[r²SCAN] Rb2NiBr5 (I4mm), (100) slab, 7.4 Å film: ionisation energy = 6.47 eV
[PBEsol] RuSn5Pb3 (P-62m): E_f = -0.02 eV per atom
[MS-B86bl] Li2InSbSe4 (I-4m2): theoretical Eg = 0.00 eV
[HSE06+D3(BJ)] Ti2VSn2S10 (C2/m), nanosheet, 2 layers: theoretical Eg = 0.81 eV
[HSE06] FrCs2NbO4 (I-42m): conduction-band effective mass = 0.45 m_e
[r²SCAN] Ti3NbGe8 (C222): unit-cell edge length a = 8.634 Å, cell length b = 8.784 Å, lattice constant c = 5.032 Å
[r²SCAN] ZrNb3Fe4P4 (Pm): transverse wave speed cT in a polycrystalline solid = 4.322 km/s, ΘD (elastic) = 610.2 K
[r²SCAN] Cu3PS2Se2 (Pmn21), Te_{Se} defect (site 1 of 2), 1 in 8: unit-cell edge length a = 7.403 Å, cell length b = 6.557 Å, lattice constant c = 6.263 Å, average bond length at the dopant site (4 nearest neighbors) = 2.517 Å, per-atom volume change ΔV/V0 = 1.586 %
[HSE06] HfTa2N (P4/nmm), (100) slab, 4.9 Å film: vacuum work function = 3.41 eV
[GAM] KAuCl2 (C2/m): lowest Γ-point phonon frequency excluding acoustic modes (imaginary reported as negative) = 73.25 cm⁻¹
[HSE06] In6Ga2P3As5 (P1), neutral V_{As} defect (site 2 of 5), 32-atom cell: theoretical gap between the highest occupied and lowest unoccupied levels = 0.000 eV
[LDA] SrNbO3 (R-3c), (11-20) slab, 8.5 Å film: vacuum work function = 2.80 eV